Calculations on tetragonal YPtPO (P4/nmm, No. 129) (in the LaPtPO lattice) with LDA (VWN) yield a density of states N(E) averaged over approximately E_F ± 0.2 eV of 0.338 states/eV per atom. With r²SCAN, we obtain for monoclinic Hf10PdPt (C2/m, No. 12) a density of states N(E) averaged over approximately E_F ± 0.4 eV of 1.056 states/eV per atom, a Hill shear modulus of 46.94 GPa, an aggregate Young's modulus Y (VRH) of 124.2 GPa, a ν_H of 0.323, a polycrystalline P-wave velocity of 3.589 km/s and a transverse acoustic velocity v_T in polycrystalline form of 1.834 km/s. Calculations on 2H-tantalum disulfide (P63/mmc, No. 194) with r²SCAN+D3(BJ) yield a density of states N(E) averaged over approximately E_F ± 0.2 eV of 0.760 states/eV per atom. Calculations on rhombohedral Co4PtRh3 (R3m, No. 160) (at a pressure of 2.5 GPa) with r²SCAN yield a cell parameter a of 2.633 Å, a unit cell dimension c of 50.55 Å, a density of 12.14 g/cm^3, a nearest-neighbor distance averaged over all atoms of 2.515 Å, a shortest center-to-vertex distance in the Pt coordination polyhedron of 2.633 Å and a distance from platinum to the furthest atom in its first coordination sphere of 2.826 Å. Calculations on monoclinic GaLuO3 (P2/m, No. 10) with PBEsol yield a formation energy from the elements of -2.46 eV per atom. Calculations on anti-ThCr2Si2-type Dy2BiO2 (at a pressure of 2.5 GPa) with PBEsol yield a volume change of -3.908 %. Calculations on monoclinic C22H8NiO6S12 (P21/c, No. 14) (at a pressure of 1.5 GPa) with rVV10 (remark: doubtful) yield an average electron effective mass of 1.78 m0. With r²SCAN, we obtain for cubic VWFe4 (F-43m, No. 216) a density of 10.13 g/cm^3, a nearest-neighbor distance averaged over all atoms of 2.502 Å, a cell parameter a of 6.698 Å and an average distance from the W site to its 16 nearest neighbors of 2.808 Å. Calculations on cubic LiNbOsSn (F-43m, No. 216) with r²SCAN yield a lowest optical phonon frequency at Γ (imaginary shown as negative) of 172.0 cm^-1. Calculations on PdPt2NiGe2 (P3m1) (+1.5% uniaxial strain along [1-100]) with PBEsol yield a calculated band gap of 0.00 eV. With PBEsol, we obtain for tetragonal LiLa2AuO2Te2 (P-4m2, No. 115) a Debye temperature derived from elastic moduli of 248.2 K. With M06-2X, we obtain for Ag2O3 (Fdd2) a calculated band gap of 4.96 eV. With r²SCAN+SOC, we obtain for tetragonal YAu2Al2 (I4/mmm, No. 139) an atomic volume of 19.5 Å³/atom. Calculations on La2Se2HF (P-6m2) with rSCAN yield an atomic volume of 20.5 Å³/atom. Calculations on rhombohedral LaPt5 (R3m, No. 160) with rVV10 (remark: doubtful: it includes the strain energy of another functional's geometry) yield a formation energy from the elements of -0.55 eV per atom. With r²SCAN, we obtain for rhombohedral NiMoO3 (R-3, No. 148) a density of states N(E) averaged over approximately E_F ± 0.2 eV of 0.299 states/eV per atom, a degree of spin polarisation around E_F of 76.59 % and a largest local spin magnetic moment μ_spin of 1.489 μB.